First-principles data

When CsTaTeO6 (P312, #149) is calculated with r2SCAN meta-GGA, the in-plane (ab) electron effective mass is 0.50 m_0 and the electron effective mass along c is 6.1 m_0.
We ran r2SCAN+rVV10 on C14H18Cl2N2 (C2, #5) and found that its electron m* (∥ b) is 2.1 m_0 and its electron effective mass along c is 2.3 m_0.